Computed values

Task: estimate the TASK result for H_i near the HfO₂/SiO₂/Si₀.₇₅Ge₀.₂₅(001) interface (Si₀.₇₅Ge₀.₂₅ strained to Si) (0.7 Å into the amorphous SiO2 from interface 4, the lower (001) face of Si0.75Ge0.25 against SiO2, bonded to 1 O at charge +1, bonded to 1 Si at charge -1) (remark: one site in one model; one charge is only metastable; not converged with the cell's size; its depth differs with its charge; the same calculation in HSE06 missed its lab check).
Answer: +1/-1 trap level above the Si₀.₇₅Ge₀.₂₅ valence band edge -0.24 eV

Task: estimate the HSE06 result for an O vacancy near the interface of SiO₂ on Si₀.₇₅Ge₀.₂₅(001) strained to Si (distance to interface 2 = 0.7 Å, in a-SiO₂, Si coordination number 2) (remark: one site in one model; one charge is only metastable; this method missed its lab check).
Answer: +2/+1 trap level above the Si₀.₇₅Ge₀.₂₅ valence band edge -0.24 eV, depth of the (+2/+1) level below the Si₀.₇₅Ge₀.₂₅ conduction band minimum 1.16 eV, trap energy ET − EV for the +2/+1 transition, with respect to the a-SiO₂ valence band 4.10 eV, (+2/+1) charge transition level below the CBM of amorphous SiO₂ 3.37 eV, +2/0 trap level above the Si₀.₇₅Ge₀.₂₅ valence band edge -0.99 eV and depth of the (+2/0) level below the Si₀.₇₅Ge₀.₂₅ conduction band minimum 1.91 eV

Q: What does HSE06 give for a Si vacancy near the interface of pseudomorphic Si0.75Ge0.25 on Si(001) (4.8 Å into the Si0.75Ge0.25 from interface 1, at a site bonded to 4 Si) (remark: one site in one model; a nearby site is lower; a lower state of another sort isn't counted; includes a wider rearrangement of the stack; this method missed its lab check)?
A: The 0/-1 trap level above the Si₀.₇₅Ge₀.₂₅ valence band edge is 0.53 eV, the depth of the (0/-1) level below the Si₀.₇₅Ge₀.₂₅ conduction band minimum is 0.38 eV, the energy of the 0/-1 charge transition level above the valence-band maximum of silicon is 0.79 eV, the trap depth below the Si conduction band, 0/-1 transition is 0.34 eV, the -1/-2 trap level above the Si₀.₇₅Ge₀.₂₅ valence band edge is 0.66 eV and the depth of the (-1/-2) level below the Si₀.₇₅Ge₀.₂₅ conduction band minimum is 0.25 eV.